Computed values

r²SCAN gives Ca₂GaSi [Amm2] a net magnetic moment of 0.00 μB/atom.
r²SCAN+rVV10 predicts that BiCuP₂Se₆ [R3̄] has a net magnetic moment of 0.00 μB/atom.
r²SCAN gives CCa₂Si₂W₂ [I4/mmm] a net magnetic moment of 0.00 μB/atom.
r²SCAN predicts that BeLiP₂Sc [P3m1] has a net magnetic moment of 0.00 μB/atom.
r²SCAN predicts that C₃Ta₃W [R3̄m] has a net magnetic moment of 0.00 μB/atom.
r²SCAN gives TmAg4Ga [P63mc] (remark: 4f moments left out) a net magnetic moment of 0.00 μB/atom.
r²SCAN+rVV10 gives Ba₄Br₁₀Pb [Immm] a net magnetic moment of 0.00 μB/atom.
r²SCAN+rVV10 gives Cl₂Cu₃O₆Se₂ [C2/m] a net magnetic moment of 0.00 μB/atom.
PBE gives AuZn [P2₁3] a net magnetic moment of 0.00 μB/atom.
r²SCAN gives CrSSe₃V₃ [P1] a net magnetic moment of 0.00 μB/atom.
r²SCAN predicts that Cu3NiO4 [P-1] has a net magnetic moment of 0.12 μB/atom.
r²SCAN predicts that Ag₂BaS₄Si [I222] has a net magnetic moment of 0.00 μB/atom.
r²SCAN predicts that Mn₂NaSbTe [I4₁md] has a net magnetic moment of 0.00 μB/atom.
r²SCAN+rVV10 gives Tl2PdCl6 [Fm-3m] a net magnetic moment of 0.00 μB/atom.
r²SCAN predicts that I₂O₁₈Te₃Zr [P3̄] has a net magnetic moment of 0.00 μB/atom.
r²SCAN predicts that Be2CrN3 [P63/mmc] (remark: the magnetic order is undecided) has a net magnetic moment of 0.15 μB/atom.
r²SCAN gives RuP4H4 [C2221] a net magnetic moment of 0.00 μB/atom.
r²SCAN+rVV10 predicts that AuHg₂K₃Pb₂ [C2/m] has a net magnetic moment of 0.00 μB/atom.
r²SCAN predicts that CGeTa₂V [Cmcm] has a net magnetic moment of 0.00 μB/atom.
PBE predicts that KCu2NbS4 [Ama2] has a net magnetic moment of 0.00 μB/atom.
r²SCAN predicts that MgMnFeAs2 [P-4m2] (remark: the magnetic order is undecided) has a net magnetic moment of 0.20 μB/atom.
r²SCAN+rVV10 predicts that KScTe₂ [P6₃/mmc] has a net magnetic moment of 0.00 μB/atom.
r²SCAN gives Tl4MoO5 [R3c] a net magnetic moment of 0.00 μB/atom.
r²SCAN gives Ru₄ScSi₃ [I4/mmm] a net magnetic moment of 0.00 μB/atom.